orthorhombic Ru₃Ga₂Al (space group No. 65) by PBEsol => bulk modulus 227 GPa
tetragonal Ti₄NbN₄ (space group No. 87) by PET-OMat-S (machine-learned potential) => bulk modulus 242 GPa
monoclinic Ni₃PdAu₃In₂ (space group No. 8) by r2SCAN => bulk modulus 157 GPa
tetragonal ZnCdSi₂As₄ (space group No. 82) by PBEsol => bulk modulus 71 GPa
LaAu2ZnGa (space group F222) by PBEsol => bulk modulus 102 GPa
tetragonal Cu₂CdSnBi₂ (space group No. 115) by PBEsol => bulk modulus 71 GPa
trigonal Pt₇Au₂ (space group No. 162) by PBEsol => bulk modulus 261 GPa
monoclinic Ag₄TeSeS₄ (space group No. 8) by PET-OMat-S (machine-learned potential) => bulk modulus 61 GPa
monoclinic ScIn₂Al₂N₅ (space group No. 8) by r2SCAN => bulk modulus 165 GPa
orthorhombic Sc₃NiZn₂ (space group No. 65) by PET-OMat-S (machine-learned potential) => bulk modulus 80 GPa
tetragonal PdPtGe (space group No. 119) by PBEsol => bulk modulus 182 GPa
tetragonal MnCo₄Ge₆ (space group No. 121) by PET-OMat-S (machine-learned potential) => bulk modulus 144 GPa
AlGa3S4Se2 (space group Cm) by PET-OMat-S (machine-learned potential) => bulk modulus 26 GPa
monoclinic Mg₅Se₃STe (space group No. 8) by PET-OMAD-S (machine-learned potential) => bulk modulus 60 GPa
TaCo8 (space group I4/mmm) by EAM (force field) => bulk modulus 187 GPa
trigonal Mn₉SiGe₂ (space group No. 164) by r2SCAN => bulk modulus 113 GPa
YRhZn4 (space group F-43m) by PET-OMat-S (machine-learned potential) => bulk modulus 107 GPa
orthorhombic CaEuFe₄Si₄ (space group No. 65) by HSE06 (remark: doubtful) => bulk modulus 83 GPa
triclinic CoNiAl₁₂ (space group No. 2) by MEAM (force field) => bulk modulus 88 GPa
orthorhombic Pt₅PdGe₂Si (space group No. 38) by PBEsol => bulk modulus 218 GPa
MnPt4Zn3 (space group Pmmm) by PET-OMat-S (machine-learned potential) => bulk modulus 169 GPa
tetragonal ScRhAu₂ (space group No. 119) by PET-OMat-S (machine-learned potential) => bulk modulus 144 GPa
Co2NiGa3 (space group P-3m1) by r2SCAN (remark: doubtful) => bulk modulus 176 GPa
triclinic Sb₄In₂Se₃S₅Cl₂ (space group No. 1) by PET-OMAD-S (machine-learned potential) => bulk modulus 45 GPa
monoclinic InGaAl₂S₄Se₂ (space group No. 8) by MACE-MPA-0+D3(BJ) (machine-learned potential) => bulk modulus 30 GPa
cubic La₆AlCrO₂ (space group No. 225) by PBEsol (remark: doubtful: two programs disagree under PBEsol) => bulk modulus 69 GPa
orthorhombic Rb₃NbS₂Te₂ (space group No. 42) by PET-OMat-S (machine-learned potential) => bulk modulus 12 GPa
orthorhombic V₆CrOs₄Ru (space group No. 44) by r2SCAN => bulk modulus 295 GPa
Sc4Pt3Ga (space group R-3m) by PET-OMat-S (machine-learned potential) => bulk modulus 120 GPa
monoclinic Y₂Mo₂Ge₂C (space group No. 12) by PBEsol => bulk modulus 140 GPa
tetragonal K₂Mg₂AsBi (space group No. 99) by PBEsol => bulk modulus 24 GPa
tetragonal Sc₅Ni₄Zn (space group No. 123) by SevenNet-0 (machine-learned potential) => bulk modulus 95 GPa